Computed values

Formula	Space group	System	Functional	Remark	Maximum change in position of a host atom [Å]
Ca4Cu	P-1	neutral Ca vacancy (10-fold site), 30-atom cell	r2SCAN meta-GGA	-	0.701
Mg3Pd	P63cm	neutral O interstitial, 24-atom cell	r2SCAN meta-GGA	-	0.368
tetragonal Ca$_6$VO$_8$	I4/mmm, No. 139	neutral vacant oxygen site (Va$_\text{O}$) (5-fold site), 30-atom cell	GGA-PBEsol	-	0.132
monoclinic Mg$_2$Cd$_3$SSe$_4$	Cm, No. 8	neutral interstitial sulfur (S$_\text{i}$), 30-atom cell	r2SCAN meta-GGA	-	1.246
orthorhombic Sn$_4$As$_3$S	Cmmm, No. 65	neutral boron interstitial (B$_\text{i}$), 32-atom cell	r2SCAN meta-GGA	-	0.834
triclinic LaZnGa$_3$	P$\bar{1}$, No. 2	neutral vacant gallium site (Va$_\text{Ga}$) (5-fold site), 30-atom cell	r2SCAN meta-GGA	-	0.202
rhombohedral ZrP	R3m, No. 160	neutral interstitial zirconium (Zr$_\text{i}$), 28-atom cell	r2SCAN meta-GGA	-	0.444
monoclinic Hf$_3$PtSe$_8$	C2/m, No. 12	neutral hydrogen interstitial (H$_\text{i}$), 36-atom cell	r2SCAN+D3(BJ)	-	0.561
AlSnS2	R-3m	neutral C interstitial, 28-atom cell	r2SCAN meta-GGA	-	0.994
tetragonal NbIr$_2$Rh	P4/mmm, No. 123	neutral carbon interstitial (C$_\text{i}$), 32-atom cell	r2SCAN meta-GGA	-	0.076
orthorhombic CaFe$_2$Al$_3$	Cmcm, No. 63	neutral nitrogen interstitial (N$_\text{i}$), 24-atom cell	GGA-PBEsol	-	0.324
tetragonal PbSn$_4$S$_5$	I4, No. 79	neutral sulfur antisite on the tin site (S$_\text{Sn}$), 30-atom cell	r2SCAN meta-GGA	doubtful: the cells may differ in a second way, such as a distortion that only some of them made, so their differences needn't come from the stated change	0.836
Si2C3	Cm	neutral C vacancy (site 2 of 6), 50-atom cell	r2SCAN meta-GGA	-	0.193
Y2Sc4O9	Cm	neutral O interstitial, 30-atom cell	HSE06 hybrid DFT	-	0.693
Al2BiFeO6	R3	neutral O vacancy defect (3-fold site), 40 atoms per supercell	r2SCAN meta-GGA	not the ground state	2.349
orthorhombic LaZrCo$_{10}$	Pmmm, No. 47	neutral hydrogen interstitial (H$_\text{i}$), 24-atom cell	GGA-PBEsol	-	0.062
monoclinic Sr$_2$WAgO$_6$	C2/m, No. 12	neutral hydrogen interstitial (H$_\text{i}$), 30-atom cell	r2SCAN meta-GGA	-	0.458
tetragonal Li$_2$MnSnSe$_4$	I$\bar{4}$, No. 82	neutral interstitial selenium (Se$_\text{i}$), 32-atom cell	r2SCAN meta-GGA	-	0.952
orthorhombic PtNiCuAl	Pmmm, No. 47	neutral hydrogen interstitial (H$_\text{i}$), 32-atom cell	r2SCAN meta-GGA	-	0.060
hexagonal MoCr$_2$	P6$_3$/mmc, No. 194	neutral carbon interstitial (C$_\text{i}$), 36-atom cell	r2SCAN meta-GGA	-	0.596
Y2Fe3Al	R-3m	neutral O interstitial, 24-atom cell	r2SCAN meta-GGA	-	0.233
Cd2OS	Cmc21	neutral Cd vacancy (4-fold site), 32-atom cell	r2SCAN meta-GGA	-	0.366
Fe6BSi2	P31m	neutral Si-on-Fe antisite (14-fold site), 27-atom cell	r2SCAN meta-GGA	-	0.180
triclinic In$_4$Al$_2$P$_5$Sb	P1, No. 1	neutral interstitial antimony (Sb$_\text{i}$), 48-atom cell	r2SCAN meta-GGA	-	1.394